Relaxed structures from a DFT study of Ca on Al's site next to interstitial H in AlN (P63mc)

They can include metastable forms and reference structures, such as a clean host or a free molecule. Learned potentials proposed many of the starting structures, and made any amorphous part.

A periodic cell (Al149CaHN150, charge +1, net moment 1 μB), relaxed in DD-r2SCAN (23.6% exact exchange):
301
Lattice="15.468 0 0 -7.734 13.3956 0 0 0 14.8518" pbc="T T T"
Al 0 1.786 -0.001
Al 6.186 1.791 0
Al 9.281 1.791 0
Al 7.734 4.466 -0.001
Al -1.547 9.821 0.004
Al 1.544 9.821 0.008
Al 4.65 9.826 0
Al -6.191 12.506 0
Al -3.104 12.51 0
Al -0.001 12.515 0
Al 3.103 12.51 0.001
Al 6.19 12.505 0.001
N 0 1.786 1.89
N 3.09 1.788 1.887
N 6.186 1.789 1.891
N 9.281 1.79 1.89
N 12.378 1.788 1.887
N -1.546 4.458 1.884
N 1.546 4.458 1.885
N 4.641 4.463 1.889
N 7.734 4.465 1.89
N 10.826 4.464 1.889
N -3.102 7.136 1.882
N -0.001 7.144 1.901
N 3.101 7.135 1.882
N 6.189 7.142 1.889
N 9.279 7.143 1.889
N -4.653 9.829 1.885
N -1.549 9.823 1.917
N 1.543 9.821 1.924
N 4.652 9.828 1.888
N 7.734 9.826 1.887
N -6.191 12.506 1.89
N -3.106 12.511 1.887
N -0.001 12.517 1.884
N 3.104 12.511 1.889
N 6.189 12.505 1.892
Al -3.12 8.918 2.44
Al 3.117 8.917 2.443
Al -1.553 11.634 2.44
Al 1.55 11.636 2.442
Al 1.545 0.896 2.472
Al 4.635 0.903 2.469
Al 7.733 0.906 2.472
Al 10.832 0.905 2.466
Al 13.923 0.896 2.472
Al 0 3.571 2.473
Al 3.093 3.572 2.471
Al 6.187 3.575 2.473
Al 9.28 3.575 2.473
Al 12.374 3.572 2.47
Al -1.557 6.24 2.459
Al 1.555 6.241 2.459
Al 4.646 6.246 2.473
Al 7.734 6.249 2.473
Al 10.822 6.246 2.473
Al -0.007 8.917 2.476
Al 6.196 8.927 2.466
Al 9.274 8.928 2.468
Al -4.648 11.613 2.468
Al 4.646 11.613 2.471
Al 7.734 11.611 2.472
N -1.567 6.238 4.34
N 1.565 6.24 4.34
N -3.128 8.918 4.329
N 3.122 8.918 4.33
N -1.554 11.643 4.33
N 1.551 11.642 4.331
N 1.546 0.894 4.364
N 4.638 0.904 4.359
N 7.734 0.9 4.368
N 10.83 0.91 4.357
N 13.921 0.894 4.364
N 0 3.573 4.365
N 3.098 3.571 4.36
N 6.189 3.573 4.365
N 9.279 3.574 4.365
N 12.37 3.572 4.359
N 4.646 6.248 4.366
N 7.735 6.249 4.365
N 10.822 6.248 4.366
N -0.014 8.932 4.442
N 6.201 8.923 4.358
N 9.274 8.926 4.36
N -4.643 11.61 4.363
N 4.639 11.608 4.369
N 7.733 11.609 4.364
Al 1.583 9.842 4.777
Al -1.612 9.855 4.797
Al 0 1.788 4.949
Al 3.089 1.791 4.946
Al 6.184 1.793 4.945
Al 9.282 1.795 4.946
Al 12.38 1.794 4.946
Al 1.552 4.456 4.95
Al 4.641 4.461 4.946
Al 7.734 4.465 4.948
Al 10.827 4.462 4.947
Al -3.098 7.135 4.937
Al -0.003 7.065 4.937
Al 3.097 7.134 4.937
Al 6.192 7.139 4.948
Al 9.278 7.141 4.947
Al -4.661 9.824 4.933
Al 4.672 9.815 4.927
Al 7.737 9.824 4.944
Al -6.192 12.507 4.947
Al -3.108 12.522 4.931
Al -0.001 12.513 4.926
Al 3.106 12.536 4.926
Al 6.192 12.507 4.948
Al -1.553 4.456 4.95
H 2.743 10.504 6.38
N -1.888 10.023 6.706
N 1.901 10.029 6.686
N 0.001 1.78 6.839
N 3.091 1.784 6.837
N 6.186 1.785 6.84
N 9.283 1.784 6.841
N 12.38 1.787 6.837
N -1.567 4.425 6.839
N 1.568 4.421 6.838
N 4.645 4.457 6.84
N 7.735 4.463 6.84
N 10.825 4.46 6.84
N 0.003 6.922 6.77
N -3.088 7.143 6.838
N 3.091 7.132 6.839
N 6.188 7.143 6.842
N 9.282 7.143 6.842
N -4.677 9.831 6.831
N 4.682 9.828 6.837
N 7.738 9.828 6.837
N -6.191 12.506 6.838
N -3.126 12.536 6.828
N -0.007 12.494 6.839
N 3.124 12.54 6.835
N 6.199 12.509 6.84
Ca 0.013 9.025 7.284
Al 1.544 0.896 7.425
Al 4.626 0.921 7.43
Al 7.733 0.917 7.428
Al 10.846 0.922 7.43
Al 13.927 0.899 7.426
Al 0 3.564 7.421
Al 3.102 3.559 7.43
Al 6.191 3.574 7.426
Al 9.279 3.575 7.426
Al 12.368 3.562 7.431
Al -1.543 6.2 7.427
Al 1.545 6.195 7.428
Al 4.649 6.233 7.427
Al 7.735 6.246 7.426
Al 10.824 6.238 7.426
Al 6.215 8.927 7.428
Al 9.258 8.924 7.429
Al -4.659 11.618 7.428
Al 4.674 11.627 7.439
Al 7.738 11.613 7.426
Al -3.215 8.887 7.464
Al 3.215 8.864 7.477
Al -1.594 11.74 7.469
Al 1.571 11.749 7.481
N 1.548 0.892 9.316
N 4.641 0.891 9.318
N 7.734 0.886 9.317
N 10.828 0.892 9.319
N 13.921 0.892 9.317
N 0 3.57 9.315
N 3.098 3.568 9.32
N 6.189 3.57 9.315
N 9.28 3.57 9.316
N 12.371 3.569 9.321
N -1.546 6.248 9.323
N 1.548 6.247 9.323
N 4.639 6.251 9.317
N 7.735 6.25 9.315
N 10.831 6.252 9.316
N -3.092 8.931 9.326
N 3.093 8.929 9.332
N 6.188 8.93 9.318
N 9.282 8.93 9.317
N -4.639 11.608 9.317
N -1.549 11.611 9.328
N 1.547 11.612 9.333
N 4.642 11.609 9.323
N 7.735 11.608 9.316
N 0.001 8.946 9.509
Al 0.001 1.787 9.901
Al 3.091 1.786 9.907
Al 6.186 1.788 9.906
Al 9.282 1.788 9.905
Al 12.378 1.787 9.907
Al -1.546 4.461 9.905
Al 1.547 4.46 9.906
Al 4.641 4.462 9.904
Al 7.735 4.465 9.902
Al 10.828 4.463 9.903
Al -3.087 7.135 9.915
Al 0.001 7.144 9.933
Al 3.089 7.131 9.92
Al 6.188 7.141 9.903
Al 9.282 7.141 9.903
Al -4.647 9.826 9.917
Al 4.65 9.826 9.92
Al 7.735 9.824 9.907
Al -6.19 12.505 9.903
Al -3.105 12.508 9.921
Al -0.002 12.506 9.934
Al 3.105 12.51 9.923
Al 6.193 12.506 9.907
Al -1.55 9.823 9.967
Al 1.55 9.823 9.97
N 0 1.784 11.79
N 3.094 1.785 11.794
N 6.188 1.786 11.792
N 9.28 1.786 11.793
N 12.375 1.785 11.794
N -1.548 4.461 11.795
N 1.549 4.461 11.796
N 4.642 4.464 11.792
N 7.734 4.465 11.791
N 10.826 4.465 11.791
N -3.093 7.146 11.803
N 0 7.125 11.827
N 3.094 7.145 11.807
N 6.188 7.144 11.792
N 9.28 7.144 11.791
N -4.644 9.824 11.801
N -1.569 9.837 11.844
N 1.569 9.837 11.845
N 4.644 9.823 11.803
N 7.734 9.824 11.793
N -6.187 12.502 11.792
N -3.095 12.506 11.803
N 0 12.5 11.814
N 3.095 12.505 11.805
N 6.188 12.503 11.794
Al 1.546 0.894 12.377
Al 4.639 0.899 12.381
Al 7.734 0.9 12.383
Al 10.829 0.899 12.382
Al 13.923 0.894 12.378
Al 0 3.57 12.376
Al 3.095 3.571 12.377
Al 6.188 3.573 12.377
Al 9.28 3.574 12.377
Al 12.374 3.571 12.377
Al -1.548 6.243 12.39
Al 1.547 6.243 12.391
Al 4.644 6.248 12.379
Al 7.734 6.25 12.376
Al 10.825 6.249 12.378
Al -3.104 8.928 12.402
Al 0 8.928 12.367
Al 3.104 8.928 12.404
Al 6.192 8.927 12.38
Al 9.277 8.927 12.379
Al -4.645 11.611 12.383
Al -1.554 11.616 12.407
Al 1.553 11.617 12.408
Al 4.645 11.611 12.384
Al 7.735 11.61 12.379
N 1.546 0.893 14.267
N 4.64 0.897 14.269
N 7.734 0.9 14.269
N 10.828 0.897 14.27
N 13.922 0.893 14.267
N 0 3.57 14.265
N 3.095 3.572 14.266
N 6.188 3.573 14.267
N 9.28 3.573 14.266
N 12.372 3.572 14.266
N -1.55 6.248 14.278
N 1.549 6.248 14.28
N 4.645 6.249 14.266
N 10.823 6.249 14.265
N 7.734 6.25 14.266
N -3.099 8.929 14.289
N -0.001 8.932 14.278
N 3.098 8.93 14.292
N 6.19 8.928 14.268
N 9.278 8.928 14.267
N -4.644 11.612 14.269
N -1.55 11.615 14.293
N 1.549 11.614 14.295
N 4.644 11.611 14.271
N 7.734 11.61 14.268
Al 3.091 1.788 14.85
Al 12.377 1.789 14.849
Al -1.547 4.459 14.849
Al 1.547 4.459 14.85
Al 10.827 4.464 14.85
Al -3.1 7.136 14.849
Al 3.099 7.135 14.85
Al -4.65 9.827 14.85
Al 7.734 9.824 14.85
Al 4.641 4.464 14.85
Al -0.001 7.143 14.85
Al 6.189 7.142 14.85
Al 9.279 7.142 14.85

A periodic cell (Al149CaHN150), relaxed in DD-r2SCAN (23.6% exact exchange):
301
Lattice="15.468 0 0 -7.734 13.3956 0 0 0 14.8518" pbc="T T T"
Al 0.001 1.786 0.001
Al 3.093 1.786 -0.001
Al 6.185 1.788 0
Al 9.279 1.79 0
Al 1.546 4.458 -0.001
Al 4.641 4.463 0
Al 7.734 4.466 0
Al 3.099 7.136 0
Al 6.189 7.142 0
Al 1.539 9.82 0.003
Al 4.65 9.827 0.002
Al -6.187 12.504 0.001
Al -3.1 12.506 -0.001
Al -0.005 12.512 0
Al 3.101 12.51 0.002
Al 6.191 12.505 0.002
N 0 1.785 1.891
N 3.092 1.786 1.887
N 6.186 1.789 1.89
N 9.28 1.789 1.89
N 12.377 1.788 1.887
N -1.547 4.458 1.883
N 1.546 4.457 1.885
N 4.641 4.464 1.89
N 7.734 4.466 1.89
N 10.826 4.465 1.888
N -3.102 7.14 1.879
N -0.002 7.145 1.894
N 3.102 7.135 1.882
N 6.189 7.142 1.89
N 9.28 7.144 1.888
N -4.647 9.828 1.883
N -1.547 9.822 1.894
N 1.542 9.821 1.916
N 4.653 9.829 1.888
N 7.737 9.826 1.887
N -6.188 12.504 1.891
N -3.102 12.507 1.885
N -0.004 12.515 1.882
N 3.104 12.512 1.888
N 6.19 12.505 1.893
Al 3.113 8.919 2.442
Al 1.546 11.633 2.442
Al 1.547 0.894 2.475
Al 4.638 0.895 2.473
Al 7.732 0.9 2.475
Al 10.83 0.905 2.468
Al 13.923 0.896 2.474
Al -0.001 3.571 2.475
Al 3.094 3.57 2.473
Al 6.187 3.573 2.474
Al 9.281 3.575 2.475
Al 12.374 3.574 2.472
Al -1.557 6.244 2.458
Al 1.552 6.243 2.458
Al 4.645 6.246 2.475
Al 7.736 6.251 2.475
Al 10.826 6.251 2.475
Al -3.105 8.926 2.458
Al -0.016 8.922 2.488
Al 6.198 8.927 2.468
Al 9.282 8.93 2.472
Al -4.642 11.61 2.475
Al -1.552 11.619 2.458
Al 4.646 11.613 2.472
Al 7.737 11.61 2.474
N -1.569 6.236 4.334
N 1.567 6.237 4.335
N -3.119 8.919 4.334
N 3.125 8.919 4.328
N -1.55 11.635 4.335
N 1.552 11.643 4.328
N 1.547 0.893 4.365
N 4.639 0.9 4.36
N 7.734 0.9 4.367
N 10.829 0.912 4.358
N 13.921 0.894 4.366
N -0.001 3.572 4.366
N 3.099 3.568 4.36
N 6.189 3.573 4.365
N 9.279 3.575 4.366
N 12.37 3.572 4.36
N 4.646 6.248 4.367
N 7.735 6.249 4.366
N 10.822 6.249 4.365
N -0.009 8.926 4.424
N 6.204 8.923 4.358
N 9.278 8.927 4.36
N -4.641 11.609 4.366
N 4.64 11.61 4.369
N 7.734 11.609 4.366
Al 1.573 9.839 4.778
Al 6.183 1.789 4.948
Al 9.279 1.794 4.949
Al 12.379 1.795 4.949
Al 4.64 4.461 4.948
Al 7.734 4.466 4.949
Al -3.095 7.144 4.945
Al -0.006 7.073 4.935
Al 3.094 7.136 4.935
Al 6.193 7.139 4.949
Al 4.673 9.815 4.926
Al 7.744 9.823 4.949
Al -1.611 9.855 4.934
Al -0.007 12.507 4.934
Al 3.102 12.536 4.926
Al 0.002 1.787 4.951
Al 3.094 1.787 4.95
Al -1.553 4.461 4.953
Al 1.552 4.457 4.95
Al 10.827 4.467 4.95
Al 9.281 7.144 4.95
Al -4.647 9.821 4.953
Al -6.186 12.504 4.951
Al -3.099 12.512 4.95
Al 6.194 12.507 4.95
H 2.76 10.524 6.361
N 1.926 10.043 6.673
N 0.001 1.78 6.841
N 3.092 1.786 6.84
N 6.184 1.793 6.841
N 9.279 1.787 6.844
N 12.378 1.787 6.839
N -1.572 4.42 6.841
N 1.573 4.411 6.839
N 4.644 4.46 6.841
N 7.733 4.465 6.841
N 10.822 4.463 6.843
N 0.004 6.882 6.756
N -3.094 7.145 6.84
N 3.089 7.135 6.84
N 6.186 7.143 6.844
N 9.276 7.141 6.843
N -4.693 9.825 6.841
N 4.692 9.83 6.836
N 7.736 9.827 6.839
N -1.772 9.959 6.756
N -6.192 12.507 6.841
N -0.011 12.504 6.84
N 3.124 12.544 6.836
N 6.2 12.51 6.841
N -3.128 12.553 6.839
Ca 0.087 8.981 7.332
Al 1.548 0.894 7.425
Al 4.63 0.912 7.432
Al 7.723 0.906 7.427
Al 10.841 0.923 7.43
Al 13.926 0.9 7.426
Al -0.002 3.566 7.42
Al 3.104 3.555 7.432
Al 6.19 3.574 7.427
Al 9.278 3.576 7.427
Al 12.364 3.564 7.431
Al -1.551 6.207 7.42
Al 1.543 6.183 7.424
Al 4.646 6.236 7.427
Al 7.736 6.247 7.427
Al 10.829 6.253 7.424
Al -3.135 8.949 7.42
Al 6.219 8.927 7.43
Al 9.268 8.926 7.431
Al -4.647 11.611 7.42
Al -1.608 11.641 7.424
Al 4.673 11.629 7.438
Al 7.742 11.611 7.426
Al 3.221 8.873 7.471
Al 1.56 11.749 7.471
N 1.547 0.893 9.318
N 4.639 0.899 9.323
N 7.733 0.89 9.318
N 10.827 0.893 9.32
N 13.919 0.893 9.318
N -0.001 3.571 9.316
N 3.098 3.569 9.323
N 6.188 3.573 9.318
N 9.278 3.571 9.317
N 12.369 3.568 9.322
N -1.547 6.247 9.322
N 1.548 6.244 9.323
N 4.637 6.253 9.318
N 7.732 6.25 9.317
N 10.826 6.251 9.317
N -3.098 8.933 9.322
N 3.094 8.93 9.329
N 6.187 8.93 9.32
N 9.274 8.928 9.322
N -4.643 11.61 9.316
N -1.553 11.615 9.323
N 1.546 11.61 9.329
N 4.641 11.61 9.324
N 7.733 11.609 9.318
N 0.01 8.937 9.564
Al 0 1.787 9.9
Al 3.092 1.785 9.907
Al 6.185 1.788 9.904
Al 9.279 1.788 9.904
Al 12.376 1.788 9.907
Al -1.549 4.464 9.902
Al 1.546 4.46 9.905
Al 4.64 4.463 9.904
Al 7.733 4.465 9.903
Al 10.826 4.467 9.902
Al -3.09 7.147 9.899
Al -0.003 7.137 9.944
Al 3.085 7.133 9.917
Al 6.187 7.142 9.904
Al 9.281 7.143 9.902
Al -4.642 9.823 9.902
Al -1.555 9.825 9.944
Al 4.649 9.826 9.919
Al 7.735 9.824 9.907
Al -6.187 12.503 9.9
Al -3.099 12.505 9.905
Al -0.014 12.502 9.917
Al 3.1 12.509 9.919
Al 6.193 12.506 9.907
Al 1.552 9.827 9.981
N -0.001 1.784 11.791
N 3.092 1.786 11.795
N 6.187 1.788 11.793
N 9.28 1.787 11.793
N 12.374 1.784 11.795
N -1.55 4.459 11.794
N 1.549 4.459 11.797
N 4.641 4.465 11.793
N 7.733 4.465 11.792
N 10.825 4.464 11.792
N -3.094 7.144 11.797
N 0 7.114 11.836
N 3.093 7.146 11.806
N 6.187 7.144 11.793
N 9.278 7.143 11.792
N -4.648 9.824 11.794
N -1.573 9.839 11.836
N 4.645 9.823 11.803
N 7.732 9.825 11.795
N -6.19 12.503 11.791
N -3.098 12.508 11.796
N 0.001 12.502 11.806
N 3.095 12.507 11.803
N 6.187 12.503 11.795
N 1.578 9.842 11.853
Al -0.004 8.929 12.344
Al 1.545 0.893 12.377
Al 4.638 0.896 12.378
Al 7.733 0.897 12.379
Al 10.828 0.899 12.381
Al 13.922 0.894 12.378
Al -0.001 3.57 12.376
Al 3.094 3.57 12.378
Al 6.188 3.573 12.378
Al 9.28 3.574 12.377
Al 12.372 3.572 12.375
Al -1.553 6.243 12.389
Al 1.547 6.241 12.394
Al 4.643 6.249 12.379
Al 7.735 6.25 12.377
Al 10.827 6.251 12.374
Al -3.104 8.93 12.389
Al 3.104 8.929 12.407
Al 6.192 8.928 12.381
Al 9.279 8.929 12.375
Al -4.643 11.61 12.376
Al -1.556 11.616 12.394
Al 1.551 11.62 12.407
Al 4.644 11.612 12.383
Al 7.735 11.611 12.378
N 1.546 0.893 14.267
N 4.64 0.896 14.267
N 7.733 0.899 14.266
N 10.827 0.897 14.269
N 13.921 0.893 14.268
N -0.001 3.569 14.265
N 3.096 3.571 14.267
N 6.188 3.573 14.267
N 9.28 3.573 14.267
N 12.372 3.572 14.265
N -1.552 6.247 14.277
N 1.551 6.246 14.281
N 4.645 6.248 14.266
N 10.823 6.249 14.263
N 7.734 6.25 14.267
N -3.101 8.929 14.277
N 0 8.931 14.262
N 3.1 8.929 14.294
N 6.19 8.929 14.269
N 9.278 8.929 14.265
N -4.644 11.611 14.265
N -1.55 11.616 14.281
N 1.548 11.616 14.294
N 4.643 11.612 14.271
N 7.734 11.61 14.268
Al -1.548 4.461 14.849
Al 10.826 4.466 14.85
Al -3.1 7.141 14.849
Al -0.002 7.147 14.845
Al 9.28 7.144 14.85
Al -4.645 9.826 14.849
Al -1.546 9.821 14.845
Al 12.376 1.789 14.85
Al 7.737 9.824 14.85

A periodic cell (Al149CaHN150, charge -2), relaxed in DD-r2SCAN (23.6% exact exchange):
301
Lattice="15.468 0 0 -7.734 13.3956 0 0 0 14.8518" pbc="T T T"
Al -0.001 1.786 0.002
Al 3.093 1.787 -0.001
Al 6.187 1.787 0.004
Al 9.28 1.786 0.004
Al 12.374 1.786 0.003
Al -1.547 4.465 0.001
Al 4.639 4.47 0.005
Al 7.732 4.466 0.007
Al 10.826 4.466 0.004
Al 6.182 7.143 0.005
Al 9.279 7.144 0.004
Al 7.733 9.823 -0.001
Al -6.188 12.503 0.001
Al 3.094 12.502 0.001
Al 6.186 12.503 0.002
N -0.002 1.783 1.889
N 3.092 1.785 1.886
N 6.186 1.789 1.892
N 9.279 1.788 1.891
N 12.374 1.786 1.891
N 1.545 4.443 1.859
N -1.546 4.463 1.885
N 4.637 4.472 1.894
N 7.732 4.466 1.895
N 10.825 4.465 1.891
N -3.098 7.14 1.878
N 3.096 7.143 1.855
N 6.179 7.143 1.894
N 9.277 7.143 1.892
N -0.001 7.152 1.864
N -4.653 9.829 1.879
N -1.564 9.833 1.857
N 1.54 9.82 1.864
N 4.658 9.836 1.859
N 7.734 9.825 1.886
N -6.19 12.504 1.889
N -3.105 12.51 1.879
N 0.001 12.508 1.878
N 3.096 12.503 1.885
N 6.189 12.505 1.889
Al 1.55 6.239 2.437
Al 3.106 8.934 2.437
Al 1.546 0.894 2.477
Al 4.638 0.895 2.476
Al 7.734 0.889 2.481
Al 10.826 0.889 2.479
Al 13.92 0.894 2.479
Al 0.001 3.574 2.477
Al 3.09 3.573 2.475
Al 6.18 3.577 2.482
Al 9.28 3.573 2.481
Al 12.377 3.575 2.479
Al -1.537 6.259 2.479
Al 4.618 6.264 2.506
Al 7.726 6.254 2.482
Al 10.83 6.253 2.481
Al -3.102 8.929 2.455
Al -0.019 8.941 2.478
Al 6.184 8.933 2.475
Al 9.278 8.931 2.476
Al -4.641 11.61 2.476
Al -1.55 11.617 2.455
Al 1.545 11.597 2.479
Al 4.639 11.608 2.477
Al 7.732 11.609 2.477
N 1.568 6.163 4.276
N -1.537 6.254 4.346
N -3.139 8.923 4.327
N -0.087 8.981 4.341
N 3.18 8.956 4.276
N 1.548 11.599 4.346
N -1.563 11.652 4.327
N 1.546 0.891 4.367
N 4.638 0.901 4.361
N 7.734 0.895 4.369
N 10.826 0.895 4.362
N 13.92 0.893 4.367
N -0.005 3.558 4.366
N 3.102 3.555 4.359
N 6.181 3.579 4.37
N 9.278 3.574 4.369
N 12.372 3.572 4.362
N 10.826 6.25 4.369
N 4.604 6.272 4.391
N 7.725 6.253 4.37
N 6.206 8.932 4.359
N 9.272 8.928 4.361
N -4.644 11.611 4.366
N 4.65 11.62 4.366
N 7.735 11.611 4.367
Al 6.186 1.788 4.95
Al 1.551 4.448 4.945
Al -3.069 7.147 4.942
Al 9.278 7.144 4.95
Al 4.657 9.828 4.945
Al -1.617 9.864 4.914
Al 0.009 12.479 4.942
Al -0.003 1.785 4.955
Al 3.096 1.785 4.953
Al 9.281 1.783 4.952
Al 12.371 1.788 4.951
Al -1.541 4.482 4.955
Al 4.624 4.486 4.954
Al 7.729 4.468 4.951
Al 10.83 4.466 4.952
Al 0.106 7.147 4.973
Al 6.161 7.147 4.954
Al 2.965 7.218 4.997
Al 1.597 9.73 4.973
Al -4.651 9.82 4.953
Al 7.736 9.822 4.953
Al -6.188 12.503 4.954
Al -3.096 12.514 4.953
Al 3.082 12.489 4.955
Al 6.187 12.505 4.955
H 1.505 8.061 5.623
N -1.789 9.963 6.741
N 0.001 1.774 6.845
N 3.097 1.778 6.844
N 6.189 1.791 6.843
N 9.279 1.795 6.846
N 12.375 1.785 6.841
N -1.59 4.387 6.843
N 1.584 4.393 6.839
N 4.652 4.455 6.85
N 7.734 4.465 6.844
N 10.818 4.462 6.846
N -0.031 6.769 6.785
N -3.101 7.14 6.843
N 6.202 7.139 6.85
N 9.277 7.14 6.843
N -4.698 9.824 6.842
N 4.721 9.827 6.839
N 7.742 9.824 6.844
N 1.856 10.038 6.785
N -6.191 12.505 6.843
N 0 12.51 6.843
N 6.198 12.507 6.845
N -3.123 12.551 6.842
N 3.14 12.579 6.843
N 3.126 7.125 6.912
Ca 0.06 8.895 7.305
Al 1.549 0.892 7.424
Al 4.638 0.907 7.431
Al 7.733 0.892 7.422
Al 10.837 0.921 7.431
Al 13.92 0.894 7.423
Al 12.354 3.55 7.431
Al -0.001 3.569 7.414
Al 3.112 3.552 7.431
Al 6.192 3.571 7.426
Al 9.275 3.575 7.428
Al -1.577 6.168 7.428
Al 1.555 6.18 7.427
Al 4.656 6.242 7.437
Al 7.737 6.247 7.426
Al 10.827 6.252 7.422
Al -3.133 8.95 7.411
Al 6.214 8.924 7.431
Al 9.267 8.925 7.431
Al 3.159 8.958 7.427
Al -4.641 11.61 7.417
Al -1.583 11.634 7.411
Al 4.642 11.612 7.414
Al 7.735 11.608 7.424
Al 1.603 11.677 7.428
N 1.549 0.891 9.318
N 4.643 0.898 9.324
N 7.734 0.897 9.319
N 10.829 0.905 9.326
N 13.92 0.894 9.319
N -0.001 3.567 9.317
N 3.103 3.563 9.326
N 6.193 3.57 9.321
N 9.278 3.573 9.322
N 12.364 3.565 9.326
N -1.562 6.234 9.333
N 1.551 6.233 9.335
N 4.657 6.241 9.335
N 7.739 6.247 9.321
N 10.824 6.249 9.319
N -3.1 8.93 9.318
N 3.111 8.935 9.335
N 6.199 8.927 9.326
N 9.278 8.926 9.324
N -4.641 11.61 9.316
N -1.55 11.615 9.318
N 1.554 11.631 9.333
N 4.644 11.612 9.317
N 7.736 11.608 9.318
N 0.006 8.927 9.568
Al 0 1.785 9.896
Al 3.095 1.783 9.905
Al 6.19 1.786 9.903
Al 9.279 1.787 9.903
Al 12.375 1.786 9.908
Al -1.551 4.457 9.903
Al 1.55 4.457 9.903
Al 4.645 4.461 9.905
Al 7.734 4.465 9.905
Al 10.826 4.466 9.903
Al -3.092 7.146 9.897
Al -0.002 7.129 9.929
Al 3.095 7.143 9.887
Al 6.193 7.142 9.905
Al 9.282 7.142 9.903
Al -4.639 9.822 9.897
Al -1.548 9.824 9.928
Al 1.559 9.833 9.929
Al 4.649 9.825 9.903
Al 7.737 9.823 9.905
Al -6.185 12.501 9.897
Al -3.092 12.502 9.897
Al -0.001 12.5 9.897
Al 3.098 12.51 9.903
Al 6.188 12.502 9.896
N 0 1.781 11.789
N 3.093 1.782 11.794
N 6.188 1.788 11.795
N 9.28 1.789 11.796
N 12.376 1.785 11.798
N -1.552 4.453 11.795
N 1.55 4.451 11.795
N 4.644 4.46 11.795
N 7.734 4.465 11.797
N 10.825 4.464 11.796
N -3.098 7.143 11.795
N -0.002 7.106 11.824
N 3.097 7.142 11.79
N 6.193 7.143 11.795
N 9.279 7.142 11.795
N -4.649 9.824 11.791
N -1.579 9.842 11.823
N 1.579 9.844 11.824
N 4.654 9.827 11.795
N 7.737 9.826 11.794
N -6.188 12.503 11.79
N -3.099 12.509 11.791
N -0.002 12.507 11.795
N 3.101 12.513 11.795
N 6.191 12.504 11.789
Al 0.001 8.93 12.308
Al 1.546 0.892 12.375
Al 4.64 0.894 12.376
Al 7.734 0.893 12.377
Al 10.828 0.896 12.38
Al 13.922 0.892 12.376
Al -0.002 3.568 12.373
Al 3.097 3.568 12.375
Al 6.188 3.572 12.382
Al 9.28 3.572 12.381
Al 12.372 3.57 12.38
Al -1.552 6.241 12.38
Al 1.551 6.242 12.375
Al 4.642 6.25 12.368
Al 7.734 6.251 12.382
Al 10.827 6.251 12.377
Al -3.103 8.93 12.381
Al 3.104 8.931 12.375
Al 6.193 8.929 12.375
Al 9.28 8.929 12.376
Al -4.641 11.61 12.371
Al -1.552 11.617 12.381
Al 1.553 11.618 12.38
Al 4.643 11.613 12.373
Al 7.734 11.611 12.375
N -0.003 8.932 14.228
N 1.545 0.893 14.265
N 4.64 0.897 14.265
N 7.733 0.899 14.266
N 10.827 0.896 14.269
N 13.921 0.893 14.267
N -0.005 3.566 14.259
N 3.099 3.568 14.262
N 6.187 3.573 14.272
N 9.279 3.573 14.27
N 12.371 3.571 14.269
N -1.555 6.245 14.266
N 1.551 6.244 14.261
N 4.646 6.248 14.255
N 10.822 6.249 14.266
N 7.733 6.25 14.272
N -3.106 8.926 14.266
N 3.102 8.93 14.261
N 6.193 8.927 14.262
N 9.277 8.928 14.265
N -4.644 11.611 14.261
N -1.55 11.622 14.266
N 1.548 11.62 14.266
N 4.643 11.616 14.259
N 7.733 11.61 14.265
Al 1.546 4.458 14.838
Al -3.096 7.141 14.85
Al 3.097 7.142 14.837
Al -0.001 7.153 14.829
Al -4.644 9.825 14.848
Al -1.545 9.822 14.825
Al 1.539 9.82 14.829
Al 4.646 9.827 14.838
Al -3.097 12.505 14.848
Al 0.002 12.506 14.85
